Relaxed structures from a DFT study of interstitial O near the interface of SiO2 on the polar faces of GaN

They can include metastable forms and reference structures, such as a clean host or a free molecule. Learned potentials proposed many of the starting structures, and made any amorphous part.

A periodic cell (Ga158H12N150O147Si66, charge -1, net moment 1 μB), relaxed in HSE06:
533
Lattice="11.0371 11.4701 0 -11.9201 11.4701 0 0.483 -0.349 25.1699" pbc="T T T"
N -9.175 8.858 0.442
N 2.303 8.859 0.447
N -3.022 7.219 0.525
N -3.462 18.685 0.515
N -6.887 11.125 0.613
N 4.593 11.123 0.616
N -2.1 4.194 0.705
N 3.221 5.743 0.721
N 0.116 6.491 0.723
N -6.067 8.023 0.698
N 5.411 8.021 0.699
N -2.54 15.665 0.708
N -5.675 16.362 0.749
N 5.807 16.36 0.75
N 2.782 17.213 0.724
N -0.323 17.96 0.726
N -0.769 9.576 0.833
N -1.211 21.044 0.83
N -1.169 1.198 0.911
N 1.007 3.478 0.853
N -3.761 10.367 0.859
N 7.718 10.359 0.853
N -10.032 11.939 0.851
N 1.449 11.942 0.857
N -1.607 12.672 0.914
N -4.725 13.408 0.903
N 6.753 13.404 0.906
N 0.569 14.951 0.857
N -7.813 14.201 0.968
N 3.668 14.202 0.972
Ga -7.407 9.358 1.224
Ga 4.072 9.358 1.229
Ga -3.467 5.444 1.272
Ga 1.878 7.072 1.27
Ga -1.224 7.748 1.263
Ga -4.282 8.56 1.335
Ga 7.197 8.555 1.334
Ga -10.451 10.097 1.319
Ga 1.029 10.1 1.325
Ga -3.91 16.914 1.27
Ga 1.44 18.542 1.272
Ga -1.666 19.216 1.262
Ga -2.505 2.443 1.441
Ga 2.76 4.005 1.44
Ga -0.358 4.75 1.366
Ga 4.994 6.212 1.377
Ga -5.166 11.597 1.392
Ga 6.316 11.593 1.395
Ga -8.204 12.363 1.357
Ga 3.278 12.364 1.362
Ga -2.946 13.914 1.442
Ga 2.323 15.476 1.444
Ga -0.799 16.22 1.37
Ga 4.557 17.683 1.377
Ga 0.56 1.713 1.5
Ga -2.024 10.901 1.498
Ga 9.453 10.898 1.497
Ga 0.122 13.186 1.504
Ga -6.045 14.668 1.527
Ga 5.437 14.667 1.531
N 1.894 7.057 3.248
N -1.23 7.787 3.245
N -7.391 9.327 3.221
N 4.088 9.328 3.225
N -1.673 19.255 3.247
N -0.336 4.734 3.318
N -3.422 5.507 3.258
N -6.494 6.266 3.314
N 4.981 6.267 3.315
N -4.292 8.547 3.283
N 7.186 8.545 3.283
N 1.021 10.081 3.284
N -5.173 11.603 3.347
N -8.245 12.369 3.331
N 3.237 12.372 3.337
N -0.776 16.205 3.324
N -3.865 16.978 3.257
N 1.455 18.526 3.252
N 0.577 21.547 3.279
N 0.579 1.686 3.417
N 2.763 3.989 3.369
N -2.063 10.858 3.418
N 9.414 10.853 3.417
N 6.308 11.6 3.351
N 0.141 13.16 3.421
N -2.972 13.921 3.39
N 8.506 13.918 3.389
N -6.056 14.673 3.437
N 5.425 14.672 3.441
N 2.324 15.459 3.374
Ga 0.117 6.533 3.905
Ga -2.973 7.271 3.94
Ga -6.068 8.058 3.925
Ga 5.41 8.059 3.928
Ga -9.133 8.825 3.933
Ga 2.345 8.823 3.935
Ga -0.738 9.551 3.948
Ga -0.323 18.004 3.908
Ga -3.417 18.741 3.941
Ga -1.181 21.02 3.949
Ga -1.195 1.179 4.022
Ga 0.994 3.484 3.996
Ga -2.106 4.25 3.965
Ga -5.164 5.008 3.984
Ga 3.21 5.783 3.951
Ga -3.846 10.327 3.968
Ga 7.633 10.324 3.975
Ga -6.939 11.088 3.96
Ga 4.541 11.088 3.966
Ga -10.012 11.854 3.962
Ga 1.47 11.859 3.966
Ga -1.633 12.653 4.023
Ga -4.733 13.382 4.009
Ga 6.747 13.381 4.015
Ga -7.84 14.159 4
Ga 3.643 14.161 4.009
Ga 0.557 14.956 4
Ga -2.549 15.723 3.965
Ga -5.609 16.479 3.981
Ga 2.775 17.251 3.953
N 0.993 3.467 5.922
N -2.107 4.251 5.909
N -5.173 5.01 5.925
N 3.222 5.775 5.893
N 0.124 6.529 5.868
N -2.973 7.286 5.896
N -6.057 8.055 5.892
N 5.422 8.057 5.896
N -9.13 8.833 5.891
N 2.348 8.829 5.893
N -0.732 9.566 5.895
N -3.847 10.334 5.916
N 7.632 10.328 5.927
N -6.936 11.094 5.919
N 4.543 11.095 5.926
N -10.027 11.852 5.909
N 1.456 11.863 5.914
N -4.748 13.395 5.94
N 6.731 13.393 5.947
N -7.844 14.168 5.944
N 0.557 14.944 5.928
N -2.552 15.727 5.912
N -5.621 16.483 5.924
N 2.789 17.241 5.897
N -0.316 18.001 5.877
N -3.418 18.755 5.901
N -1.176 21.032 5.898
N -1.634 12.647 5.964
N 9.839 12.637 5.963
N 3.639 14.173 5.956
Ga 2.749 4.001 6.544
Ga -0.332 4.743 6.533
Ga 1.892 7.041 6.518
Ga -1.204 7.796 6.539
Ga -2.067 10.83 6.533
Ga 9.411 10.825 6.546
Ga -8.273 12.368 6.548
Ga -2.984 13.933 6.532
Ga 8.498 13.93 6.538
Ga -0.774 16.21 6.53
Ga 1.465 18.513 6.506
Ga -1.653 19.267 6.539
Ga 0.591 1.673 6.553
Ga -3.423 5.516 6.591
Ga -6.49 6.276 6.578
Ga 4.977 6.279 6.573
Ga -4.293 8.556 6.56
Ga 7.183 8.553 6.574
Ga -7.368 9.316 6.572
Ga 4.108 9.316 6.575
Ga 1.017 10.091 6.565
Ga -5.168 11.607 6.562
Ga 6.313 11.606 6.571
Ga 3.211 12.373 6.558
Ga 0.154 13.152 6.562
Ga -6.065 14.696 6.55
Ga 5.42 14.698 6.565
Ga 2.311 15.472 6.559
Ga -3.873 16.988 6.592
Ga 0.571 21.555 6.572
N 1.903 7.044 8.445
N 1.489 18.515 8.431
N 0.604 1.654 8.497
N 2.724 4.012 8.473
N -0.334 4.72 8.467
N -3.438 5.515 8.543
N -6.479 6.272 8.54
N 4.979 6.278 8.532
N -1.21 7.808 8.482
N -4.288 8.572 8.513
N 7.191 8.56 8.537
N -7.354 9.318 8.543
N 4.122 9.318 8.545
N 1.023 10.107 8.527
N -2.051 10.829 8.473
N 9.43 10.81 8.492
N -5.161 11.619 8.514
N 6.322 11.612 8.523
N -8.28 12.371 8.495
N 3.207 12.383 8.506
N 0.167 13.148 8.514
N -3.003 13.937 8.455
N 8.482 13.928 8.46
N -6.077 14.707 8.492
N 5.412 14.712 8.51
N 2.281 15.485 8.498
N -0.781 16.192 8.471
N -1.661 19.271 8.491
N 0.571 21.558 8.545
N -3.896 16.986 8.553
Ga 9.826 12.645 9.01
Ga -1.653 12.657 8.998
Ga -7.871 14.201 9.047
Ga -0.283 17.995 9
Ga -2.099 4.228 9.134
Ga 0.136 6.517 9.058
Ga 2.321 8.798 9.136
Ga -6.935 11.137 9.117
Ga 4.545 11.135 9.125
Ga -4.76 13.428 9.122
Ga 6.729 13.423 9.132
Ga 3.619 14.208 9.067
Ga -2.552 15.701 9.123
Ga 1.891 20.266 9.138
Ga 0.983 3.448 9.152
Ga 3.2 5.774 9.174
Ga -2.969 7.298 9.18
Ga -6.013 8.031 9.201
Ga 5.452 8.029 9.21
Ga -0.728 9.567 9.177
Ga 7.671 10.345 9.17
Ga -3.808 10.35 9.151
Ga -10.015 11.863 9.218
Ga 1.469 11.874 9.22
Ga 0.536 14.938 9.182
Ga -5.667 16.462 9.24
Ga 2.783 17.246 9.178
Ga -3.415 18.758 9.198
Ga -1.177 21.018 9.208
Ga 5.849 16.466 9.263
N 0.151 6.507 10.933
N -1.689 12.689 10.871
N 9.794 12.653 10.884
N -7.924 14.225 10.924
N -0.219 17.999 10.864
N 3.564 14.245 10.951
N 0.935 3.382 11.118
N -2.11 4.206 11.056
N 3.202 5.765 11.089
N -2.987 7.313 11.114
N 2.353 8.803 11.073
N -3.743 10.391 11.095
N 7.74 10.371 11.115
N -6.946 11.154 11.097
N 4.532 11.152 11.104
N -4.799 13.442 11.068
N 6.689 13.426 11.074
N -2.569 15.694 11.058
N 2.801 17.239 11.1
N 1.931 20.27 11.084
N -6 8.06 11.214
N 5.468 8.055 11.227
N -0.68 9.563 11.169
N 0.458 14.914 11.201
N -3.419 18.746 11.174
N -1.134 20.96 11.245
N -9.986 11.862 11.274
N 1.496 11.897 11.27
N -5.718 16.436 11.253
N 5.826 16.443 11.288
Ga -7.353 9.345 11.457
Ga 4.104 9.342 11.467
Ga -0.334 4.759 11.632
Ga -1.943 10.939 11.634
Ga -3.002 13.903 11.649
Ga -0.82 16.323 11.596
Ga 0.445 1.571 11.671
Ga -1.163 7.72 11.669
Ga 9.537 10.919 11.686
Ga -5.124 11.643 11.683
Ga 6.358 11.636 11.7
Ga -8.176 12.524 11.724
Ga 3.315 12.529 11.722
Ga -0.005 13.055 11.683
Ga 8.488 13.899 11.663
Ga -6.211 14.595 11.715
Ga 5.303 14.604 11.73
Ga -1.578 19.072 11.663
Ga 2.704 3.987 11.76
Ga -3.381 5.5 11.807
Ga 1.849 6.992 11.799
Ga 2.282 15.476 11.786
Ga -3.913 16.927 11.767
Ga 1.46 18.47 11.776
Ga -4.207 8.631 11.862
Ga 7.258 8.626 11.882
Ga 1.091 10.048 11.903
Ga 0.652 21.499 11.916
Ga 4.877 6.27 11.963
Ga 4.495 17.742 11.96
O -1.304 17.527 13.048
O -0.96 11.813 13.149
O 10.515 11.81 13.18
O -7.08 13.529 13.199
O 4.477 13.54 13.204
H 2.728 3.902 13.285
H 1.788 6.988 13.315
H 2.274 15.401 13.315
H 1.237 18.393 13.289
O -0.226 5.123 13.404
O -0.949 7.196 13.412
O 6.194 11.293 13.434
O -5.274 11.378 13.432
O 8.486 13.445 13.414
O -2.959 13.485 13.41
O -2.979 5.504 13.539
O -4.126 8.988 13.647
O 1.53 9.807 13.638
O -3.733 16.752 13.554
O 7.404 8.942 13.673
O -10.007 9.733 13.659
O 4.758 6.378 13.79
O 4.354 17.84 13.785
Si -2.088 12.408 14.222
Si -2.317 17.043 14.237
Si -1.535 5.655 14.281
Si 9.382 12.412 14.256
Si -4.419 10.402 14.375
Si 7.078 10.36 14.393
O -2.982 11.142 14.714
O 8.5 11.12 14.729
Si -7.038 13.902 14.806
Si 4.567 13.894 14.812
Si -9.105 9.463 14.949
Si 2.385 9.494 14.95
O -5.927 15.104 14.891
O 5.706 15.066 14.901
O -1.745 15.726 14.949
O 2.719 19.524 14.931
O 3.146 8.07 14.968
O -7.951 10.613 14.97
O 3.562 10.621 14.985
Si 3.889 6.646 15.128
Si 3.509 18.128 15.13
O -1.572 4.258 15.243
O 2.766 5.472 15.307
O -8.497 14.379 15.307
O 3.114 14.394 15.317
O 2.393 16.945 15.343
O -2.326 18.28 15.279
O -1.319 13.147 15.434
O -0.924 1.677 15.485
O -1.6 6.694 15.569
O 6.122 10.239 15.71
O -5.379 10.284 15.689
O -6.57 12.676 15.737
O 4.993 12.653 15.741
O 0.562 14.95 15.662
O 0.89 3.52 15.77
Si 2.41 4.021 15.928
Si -1.008 14.665 15.912
Si 2.073 15.472 15.921
Si -0.685 3.206 16.024
Si -6.762 11.081 15.97
Si 4.754 11.067 15.985
O -4.58 17.287 16.032
O -4.016 5.755 16.103
Si 6.4 15.72 16.221
Si -5.17 15.759 16.167
O 1.508 9.592 16.292
O 1.061 20.999 16.297
Si -3.428 18.382 16.443
O 4.755 6.714 16.546
O -6.659 6.769 16.534
Si -2.837 6.812 16.544
O -3.246 8.394 16.704
O 8.165 8.486 16.685
O -4.02 14.747 16.669
O -0.994 9.85 16.873
O 7.406 14.641 16.863
O -1.446 21.299 16.874
O -6.289 15.866 17.337
O 5.177 15.886 17.286
O -1.573 14.792 17.444
O 2.641 4.117 17.505
Si -2.461 9.566 17.502
Si 0.48 9.574 17.506
Si 9.001 9.611 17.516
O -7.244 10.786 17.485
O 4.261 10.787 17.499
O 2.174 15.525 17.51
Si 0.031 21.025 17.51
O -1.154 3.211 17.609
O -3.402 10.874 17.681
O 8.097 10.933 17.742
Si 4.838 17.369 17.848
Si 5.255 5.887 17.869
O -2.823 17.89 17.859
O -2.358 6.399 18.032
Si -3.105 14.63 18.009
Si -2.68 3.12 18.178
O 0.537 8.149 18.298
O 0.077 19.605 18.313
O -10.587 10.761 18.524
O 0.891 10.771 18.541
O -4.901 6.361 18.745
O 6.594 6.383 18.698
O -3.353 13.23 18.756
Si 2.732 4.84 18.92
O 4.059 5.78 18.946
Si 2.304 16.295 18.901
O 3.605 17.259 18.884
O 9.371 9.139 19.026
O -2.084 9.162 19.033
Si 4.428 11.246 19.038
Si -7.048 11.26 19.018
Si -3.917 11.732 18.967
O 8.111 13.219 18.985
Si 7.553 11.718 19.071
O -3.567 15.775 19.072
Si -3.793 17.384 19.056
O -3.16 4.29 19.213
O 1.446 5.775 19.212
Si -3.383 5.897 19.165
O -5.505 11.702 19.153
O 5.966 11.673 19.218
O 1.011 17.226 19.184
O -7.931 12.596 19.282
O 3.544 12.584 19.293
Si 0.962 7.27 19.592
Si 0.55 18.721 19.588
O 2.87 3.614 19.945
O -7.47 10.017 19.999
O 3.999 9.996 20.003
O 2.467 15.094 19.95
Si -10.741 11.287 20.054
Si 0.744 11.306 20.067
O 1.829 19.46 20.239
O 1.646 1.347 20.293
O 2.228 8.007 20.274
O -3.324 11.062 20.325
O 1.202 12.844 20.29
Si -8.805 13.534 20.281
Si 2.683 13.538 20.287
Si 9.434 10.041 20.375
Si -2.047 10.082 20.366
O 8.127 10.975 20.399
O -0.787 11.08 20.506
O 10.679 11.063 20.476
O -3.309 18.027 20.451
O -2.943 6.578 20.56
O -0.29 7.108 20.633
O -0.68 18.536 20.65
Si -8.62 9.331 20.928
Si 2.846 9.339 20.946
O -9.825 10.399 21.037
O 1.671 10.439 21.059
Si -1.735 7.346 21.315
Si -2.142 18.771 21.292
O -2.017 8.935 21.49
O -2.405 20.357 21.483
O -7.966 13.646 21.656
O 3.514 13.644 21.666
O -6.572 11.509 22.351
O 4.909 11.508 22.353
O -8.241 8.904 22.456
O 3.24 8.915 22.471
Si -7.094 12.948 22.803
Si 4.389 12.946 22.808
O -2.272 18.193 22.826
O -1.8 6.771 22.859
O -5.757 8.962 23.423
O 5.735 8.96 23.424
O 4.928 4.494 23.504
O 1.129 7.651 23.53
O 4.49 15.961 23.507
O 0.686 19.117 23.529
O -1.691 2.236 23.625
O -3.111 4.415 23.642
O -0.413 4.593 23.551
O 2.334 5.053 23.569
O -5.888 13.721 23.567
O -2.128 13.705 23.625
O 5.596 13.719 23.572
O -3.555 15.877 23.645
O -0.854 16.064 23.556
O 1.897 16.518 23.571
O 1.119 1.176 23.743
O -4.498 6.569 23.67
O 6.976 6.567 23.667
O 0.683 12.651 23.748
O 4.278 6.921 23.819
O 8.329 8.636 23.832
Si 2.299 8.698 23.791
Ga -5.876 10.702 23.79
O -1.572 10.653 23.848
Ga 5.604 10.699 23.793
O 9.908 10.653 23.84
O -4.133 11.226 23.825
O 7.348 11.221 23.826
O 3.84 18.388 23.819
Si 1.859 20.165 23.782
Ga 0.766 5.901 23.932
O -3.173 8.642 23.851
O -9.806 10.2 23.874
O 1.665 10.202 23.885
Ga 0.331 17.366 23.937
Si -3.39 18.521 23.945
Si -2.947 7.059 23.959
O -8.226 12.516 23.951
O 3.259 12.512 23.957
Ga -5.317 15.478 23.967
Ga 6.167 15.478 23.967
Ga -0.626 0.893 24.107
Si -1.684 3.773 24.052
Si 3.781 5.392 24.097
Si -5.736 7.563 24.099
Si 5.74 7.561 24.101
Ga -1.062 12.363 24.11
Si -2.124 15.241 24.055
Si 3.344 16.86 24.099
Si -3.036 10.173 24.263
Si 8.445 10.166 24.256
Si -9.602 11.748 24.264
Si 1.879 11.75 24.27
H 1.5 3.076 25.002
H -0.341 9.347 24.989
H -4.27 13.023 25.05
H 1.062 14.548 25.006
H -0.785 20.814 24.985
H 7.206 13.019 25.052
H -7.252 13.868 25.124
H 4.229 13.869 25.128
